Compound & Symmetry & Theory & Result \\
\hline
Ag$_2$AlSnSe$_4$ & #82 & r2SCAN+rVV10 & site-projected magnetic moment of Sn 0.11 μ_B; site-projected magnetic moment of Se 0.09 μ_B \\
YMgCuZn & #216 & r²SCAN & atomic volume 18.8 Å³/atom \\